First-principles data

Ba1 Pt1 Zn1(11$\bar{2}$0) surface (P6$_3$/mmc, hexagonal), 4.4 Å thick film / optPBE-vdW (remark: doubtful) / density of states within about 0.2 eV of the Fermi level 0.601 states/eV per atom
Ir9 Mn2 Rh1 (P4/mmm, tetragonal), substitutional gold impurity at the rhodium site, 1 out of 4 / r²SCAN / lattice constant a 3.827 Å / lattice constant c 11.50 Å / mean distance from the doped site to its 12 nearest neighbours 2.762 Å / change in volume per atom 0.458 %
Au1 Ca2 Pt4 Sn3 (P$\bar{4}$m2, tetragonal), neutral antisite calcium on the tin sublattice (5-fold site), calculated in a cell of 30 atoms / r²SCAN / mean outward shift of the defect site's first shell of neighbours 0.154 Å / largest shift of a host atom 0.353 Å
dinickel silicide (Pmmn, orthorhombic), neutral antisite nickel on the silicon sublattice, calculated in a cell of 36 atoms / HSE06 / density of states within about 0.4 eV of the Fermi level 0.387 states/eV per atom